Computed values

We ran hybrid DFT (HSE06) on a vacancy of O in wurtzite ZnO (space group P63mc) (charge +1, spin 1/2, about C3v symmetry, nucleus: Zn with 3 O at 1.92 Å, 3.41 Å from the atom with the most spin) (remark: this charge is never the stable one) and found that its ⁶⁷Zn electric quadrupole coupling e²qQ/h is 49.7 MHz, its asymmetry parameter of the electric-field-gradient (EFG) tensor is 0.00, its spin density integrated over the atom's Voronoi cell is 0.134 electrons, its Ns↑ − Ns↓ in the atom's PAW sphere is 0.010 electrons, its p contribution to the site's PAW-sphere spin magnetisation is 0.019 electrons and its d-orbital spin population in the atom's PAW sphere is 0.008 electrons.